DFT results

Q: What does r²SCAN-D4/SMD//B3LYP-D4 with 12 explicit outer waters give for aqueous complex formation ([Ni(H2O)6]^2+ + C2H3O2^- = [Ni(C2H3O2)(H2O)5]^+ + H2O) (ligand, in any protonation state: acetate) (remark: the same calculation in ωB97M-V/SMD missed its lab check; the method's mean absolute error on like measurements is 1.9 log units)?
A: The log10 of the stability constant at 25 °C is 4.2.

Task: estimate the optB88-vdW//rev-vdW-DF2 result for CH3CH(CH3)CH3 on the Al/Co-terminated (110) surface of CoAl (remark: the same calculation in rev-vdW-DF2 missed its lab check on binding energies).
Answer: harmonic-oscillator adsorption free energy at 10 Pa, 200 °C 0.57 eV, harmonic-oscillator adsorption free energy at 10 Pa, 300 °C 0.79 eV and harmonic-oscillator adsorption free energy at 10 Pa, 400 °C 1.02 eV

Task: estimate the rev-vdW-DF2//r²SCAN+rVV10 result for the reaction Hf* + 4 F* + 3 Hacac(g) → Hf vacancy + HfF(acac)3(g) + 3 HF(g) at a top Hf atom (originally bonded to 5 F and 1 O) on amorphous-phase HfO2, θ(F) = 6.7 nm⁻² (1.19 nm² surface cell) (remark: r2SCAN+rVV10 missed its lab check on which materials etch; one patch of a glass that a learned potential made; the surface is metastable, as it has a lower form).
Answer: ΔE_rxn per atom removed (overall reaction) 3.42 eV

Q: What does transition-state theory on r²SCAN+rVV10 give for the reaction [CHO2]* + HfCp(NMe2)3 → NMe2* + [CHO2]Hf(C5H5)(NMe2)2* (HfCp(NMe2)3 = (cyclopentadienyl)tris(dimethylamido)hafnium) at a full inhibitor layer of HCOOH (bound by HCOOH → CHO2* + ½ H2; 7.4 per nm²) on clean W(110) (supercell area 1.48 nm², p_gas = 10 Pa) (remark: not checked against measurements; from a constrained structure, not a true saddle; the final products' energy is unknown; with estimated vibrations)?
A: The log10 of the net rate per site in s⁻¹ at 150 °C, ignoring competing reactions is -58.7, the log10 of the net rate per site in s⁻¹ at 250 °C, ignoring competing reactions is -48.8 and the log10 of the net rate per site in s⁻¹ at 350 °C, ignoring competing reactions is -42.1.

Task: estimate the PBE0-D3(BJ) result for gaseous HfCp2(NEtMe)2.
Answer: electric dipole moment 0.59 D, energy of the highest occupied molecular orbital -5.26 eV, calculated frontier orbital energy gap 4.93 eV, zero point energy 1024.4 kJ/mol, absolute entropy at 298 K (standard state) 619 J/(mol K) and harmonic wavenumber of the most intense infrared absorption 2979 cm⁻¹

Q: What does r²SCAN+rVV10 give for wurtzite AlN with Y on 8.33% of the cation sites ((0001) film at -2% biaxial strain, one quasi-random Al44Y4N48 cell, single domain)?
A: The e33^clamped-ion is -0.57 C/m², the e33, ionic part is 1.89 C/m² and the clamped-ion elastic modulus C33 is 473 GPa.

Task: estimate the HSE06 on r²SCAN geometries result for an O atom (bonded to 4 Zn; 3.64 Å from the defect) at interstitial H (charge -1; as a hydroxyl; nearest metals Zn at 2.4 Å, Zn at 2.5 Å, Zn at 2.5 Å, Zn at 2.5 Å and Zn at 2.6 Å) in a-In-Zn-O (cation ratio In:Zn = 1:5) (remark: such values missed their lab check; a learned potential made the glass; it may ionize in a larger cell; metals trap two of the electrons, and in HSE06 such forms are almost never as stable as charge +1).
Answer: ¹⁷O quadrupole coupling constant (C_Q) 1.60 MHz

Q: What does HSE06 + Boltzmann transport with a constant relaxation time give for L21 CuAuZn2 (geometry optimized at the r²SCAN level) (remark: the same calculation in r2SCAN missed its lab check on Hall coefficients for a constant mean free path; the lattice has imaginary phonons at 295 K in one or more functionals)?
A: The ordinary low-field Hall coefficient RH at 295 K (negative for electrons) is 0.407 ×10⁻¹⁰ m³/C.

Q: What does r²SCAN+rVV10 give for a freestanding (100)-oriented tetragonal ZrO2 (P42/nmc) thin film with a thickness of 8 cation layers (orientation given for a 3.6 × 3.6 × 5.2 Å bulk cell, 1 × 2 nitrogen atoms replacing 1 × 3 oxygen atoms per 37 Å² cell on each face) (remark: not checked against measurements; it may have no barrier to the lower form; rough, as the bare film leaves this phase; only metastable)?
A: The substitution energy relative to the bare film per 3 O replaced with 2 N, with NH3 as reactant and H2O as product (negative if favourable) is 5.016 eV.

Task: estimate the DFT (PBEsol) result for randomly placed Cu vacancies in CuAl2 in I4/mcm (2.9 per 100 lattice sites, or 9% of the Cu sites).
Answer: typical dNN(Cu–Cu) 2.40 Å, typical nearest-neighbor distance from Cu to Al 2.53 Å and typical dNN(Al–Al) 2.71 Å

Q: What does harmonic transition-state theory on optB88-vdW//rev-vdW-DF2 give for CHOH(a) → COH(a) + H(a) on TiN(100)-N/Ti (remark: the same calculation in rev-vdW-DF2 missed its lab check on barriers)?
A: The base-10 logarithm of the forward reaction rate constant in s⁻¹ at 200 °C is 1.8, the base-10 logarithm of the forward reaction rate constant in s⁻¹ at 300 °C is 3.9, the base-10 logarithm of the forward reaction rate constant in s⁻¹ at 400 °C is 5.3 and the log10 of the reverse reaction rate per site in s⁻¹ at unit coverages and 300 °C is 10.6.

Q: What does rev-vdW-DF2 give for the Mo(C6H6)_ads → Mo_ads + C6H6_ads step on the Si-terminated Mo3Si(110) surface (remark: a much lower path may exist; DFT didn't follow the whole path)?
A: The r(Mo···C) of the scissile bond in the transition structure is 3.40 Å, the modulus of the imaginary harmonic frequency of the transition structure on a rigid slab is 48 cm⁻¹, the net adsorbate charge at the transition state from Bader analysis is -1.17 e and the zero-point vibrational energy correction to the forward reaction barrier is -0.06 eV.

Q: What does ωB97M-V//ωB97X-D3(BJ) give for the TaF3⁺ + NH2 + 2e⁻ channel in electron ionization of gas-phase TaF3(NH2) (remark: not checked against measurements)?
A: The Eth (thermochemical, 0 K) is 11.95 eV.

Task: estimate the ωB97M-V//r²SCAN+rVV10 result for SiCl4 on Si(111) whose top Si atoms each carry one F (molecularly adsorbed at 0.87 per nm²) (remark: not checked against measurements; an idealized termination).
Answer: ΔE_ads (negative means binding) -0.29 eV

Task: estimate the PBEsol ΔSCF on r²SCAN+rVV10 geometries result for an O atom (bonded to H and S) of intact adsorbed MeSO3H on bare Cu(111) (coverage 1.14 per nm²) (remark: its lab check passed, but had no case like this).
Answer: EB(O 1s) (EF = 0, calibrated to one experimental line) 533.12 eV

Task: estimate the PBEsol ΔSCF on r²SCAN+rVV10 geometries result for a surface Zn atom (bonded to 3 O, and to Cl of the adsorbate; 1.5 Å below the adsorbate-free surface's top heavy atom; one of 2 alike) beside reacted SiMe3Cl (split into C3H9Si (on O) and Cl (on Zn)) on bare amorphous InGaZnO4 (coverage 0.86 per nm²) (remark: its lab check passed, but had no case like this; one small patch, and a learned potential made the glass; its calibration, in a metal, may not carry over; other products may be lower).
Answer: Zn 2p3/2 core ionization energy (relative to the vacuum level of the surface with no adsorbate, calibrated using one experimental peak) 1027.33 eV